DFT results

HSE06 + SOC predicts that the Ge/ZnTe0.3125S0.6875 heterojunction, strained to Ge (110) (remark: this method failed a lab check: barrier for electrons) has a conduction band offset of ZnTe0.3125S0.6875 with respect to Ge of 0.068 eV.
r²SCAN+rVV10 with HSE06 band edges gives a PtSe2 (0001) (P-3m1)/PbTi3O7 (001) (P21/m) Schottky contact (remark: this method failed a lab check: a barrier's change between two metals on one substrate) a φ_Bn of 1.75 eV and a φ_Bp of 1.54 eV.
r²SCAN+rVV10 predicts that P4/nmm ZrS(001) on I-42m Ag2ZnSnS4(001) has a smallest cross-interface atomic separation of 2.63 Å and an interface dipole of -0.79 eV.
r²SCAN+rVV10 with dielectric-dependent hybrid r²SCAN band edges predicts that F-43m GaP(110) on P-4m2 AlGaAs2(100) [zincblende (110)] (remark: not checked against measurements) has a valence band offset of GaP with respect to AlGaAs2 of -0.24 eV and a conduction band offset of GaP with respect to AlGaAs2 of 0.21 eV.
HSE06 + SOC gives the In0.3125Al0.6875As0.375P0.625/GaAs heterojunction, strained to GaAs (001) a conduction band offset of GaAs with respect to In0.3125Al0.6875As0.375P0.625 of -0.089 eV, a valence band offset of In0.3125Al0.6875As0.375P0.625 with respect to GaAs of -0.633 eV, a computed bandgap of In0.3125Al0.6875As0.375P0.625 of 2.026 eV and a computed bandgap of GaAs of 1.304 eV.
a dielectric-dependent hybrid + SOC predicts that the PbHfO3/La0.5Bi0.5In0.5Lu0.5O3 heterojunction, strained to La0.5Bi0.5In0.5Lu0.5O3 (001) (remark: this method failed a lab check: barrier for electrons) has a conduction band offset of La0.5Bi0.5In0.5Lu0.5O3 with respect to PbHfO3 of 0.778 eV.
HSE06 + SOC predicts that the Ga0.5625In0.4375P/Ge heterojunction, strained to Ge (110) has a valence band offset of Ga0.5625In0.4375P with respect to Ge of -1.003 eV, a computed bandgap of Ga0.5625In0.4375P of 1.942 eV and a computed bandgap of Ge of 0.716 eV.
r²SCAN+rVV10 with HSE06 band edges gives a Nb (110) (Im-3m)/Y3Al5O12 (110) (Ia-3d) Schottky contact (remark: this method failed a lab check: a barrier's change between two metals on one substrate) a φ_Bn of 1.78 eV and a φ_Bp of 4.47 eV.
r²SCAN with HSE06 band edges predicts that a crystalline TaC/a-Al2O3 stack, with 7 O/nm² at the interface (remark: a learned potential made the glass; doubtful) has a φ_Bp of 4.309 eV.
r²SCAN+rVV10 with HSE06 band edges gives 1L-BiOI on a Pt3Sn (111) electrode (remark: this method failed a lab check: a barrier's change between two contacts, against spectra) a φ_Bp of 2.012 eV.
r²SCAN+rVV10 gives AlInN2 (100) (Pmc21) [wurtzite (11-20)] with a KH (100) (Fm-3m) overlayer a W_sep of 1.33 J m⁻², a smallest cross-interface atomic separation of 2.08 Å and an interface dipole of -4.00 eV.
r²SCAN+rVV10 with HSE06 band edges predicts that a ZnO (11-20) (P63mc)/AgAlTe2 (101) (I-42d) junction has a valence band offset of ZnO with respect to AgAlTe2 of -1.93 eV and a conduction band offset of ZnO with respect to AgAlTe2 of -1.37 eV.